Calculated properties

Crystal & Space group & System & Method & Remark & Result \\
\hline
CdGa2GeN4 & I-4 & Ag substituting for Cd, under +1.5% of biaxial strain in the (001) plane, 1 in 4 & r²SCAN & doubtful & net spin moment of the cell 0.334 μB; largest spin moment on one atom 0.077 μB \\
Cd$_3$SSe$_2$ & P3m1 & neutral $\mathrm{V_{Cd}}$ (site 3 of 6), 36-atom cell & r²SCAN+rVV10 & doubtful: the moment doesn't fit the electron count, so bands are partly filled on this k-mesh & net spin moment of the cell 1.467 μB; largest spin moment on one atom 0.181 μB \\
KCoO2 & I-4 & neutral Co vacancy, 32-atom cell & GGA-PBE & doubtful: the moment doesn't fit the electron count, so bands are partly filled on this k-mesh & net spin moment of the cell 6.076 μB; largest spin moment on one atom 2.409 μB \\
ordered Ge$_{1.5}$Si$_{1.5}$N$_4$ & Pm & neutral $\mathrm{Si_{N}}$ (site 8 of 8), 28-atom cell & DFT-LDA & doubtful & net spin moment of the cell 0.499 μB; largest spin moment on one atom 0.077 μB \\
PtTiSi & Pnma & $\mathrm{As_{Si}}$, 25% As & mBJ & doubtful: the moment doesn't fit the electron count, so bands are partly filled on this k-mesh & net spin moment of the cell 0.533 μB; largest spin moment on one atom 0.115 μB \\
MgCaF$_4$ & Cmmm & $\mathrm{Sb_{Mg}}$, 1 in 4 & PBE+D3(BJ) & - & net spin moment of the cell 1 μB; largest spin moment on one atom 0.998 μB \\
Sn$_3$TiO$_8$ & Cmmm & neutral $\mathrm{V_{Sn}}$ (site 1 of 2), 24-atom cell & GGA-PBEsol & doubtful & net spin moment of the cell 3.999 μB; largest spin moment on one atom 0.804 μB \\
rhombohedral BiFeO3 & R3c & Mn substituting for Fe, 1 in 6 & RPBE & - & net spin moment of the cell 1 μB; largest spin moment on one atom 3.832 μB \\
zinc-blende AlAs & F-43m & neutral Al vacancy, 54-atom cell & GGA-PBE & doubtful: the moment doesn't fit the electron count, so bands are partly filled on this k-mesh & net spin moment of the cell 1.25 μB; largest spin moment on one atom 0.110 μB \\
RuTiTe & F$\bar{4}$3m & $\mathrm{Sb_{Te}}$, 1 in 8 & r²SCAN & doubtful: the moment doesn't fit the electron count, so bands are partly filled on this k-mesh & net spin moment of the cell 0.700 μB; largest spin moment on one atom 0.141 μB \\
ordered AlP$_{0.2}$Sb$_{0.2}$As$_{0.6}$ & P1 & neutral $\mathrm{V_{As}}$ (site 1 of 3), 30-atom cell & r²SCAN & doubtful: the moment doesn't fit the electron count, so bands are partly filled on this k-mesh & net spin moment of the cell 0.833 μB; largest spin moment on one atom 0.042 μB \\
MgTa$_2$O$_6$ (magnesium tantalate) & Pmn2$_1$ & $\mathrm{P_{O}}$ (site 4 of 4), 1 in 24 & GGA-PBEsol & - & net spin moment of the cell 1 μB; largest spin moment on one atom 0.321 μB \\
SnTiSe$_4$ & P3m1 & substitutional vanadium impurity at the Ti site, 1 in 4 & GGA-PBE & doubtful: the moment doesn't fit the electron count, so bands are partly filled on this k-mesh & net spin moment of the cell 1.159 μB; largest spin moment on one atom 1.750 μB \\
MnNi$_6$Se$_8$ & Fm$\bar{3}$m & neutral $\mathrm{V_{Se}}$ (6-fold site), 30-atom cell & GGA-PBEsol & doubtful & net spin moment of the cell 5.188 μB \\
alpha-silicon nitride & - & $\mathrm{S_{N}}$ (site 4 of 4), 1 in 16 & vdW-DF2 & doubtful: the moment doesn't fit the electron count, so bands are partly filled on this k-mesh & net spin moment of the cell 0.889 μB; largest spin moment on one atom 0.156 μB \\
Ga$_9$In$_2$GeAs$_{12}$ & P3m1 & middle pair & r²SCAN+D3(BJ) & doubtful & net spin moment of the cell 0.213 μB; largest spin moment on one atom 0.018 μB \\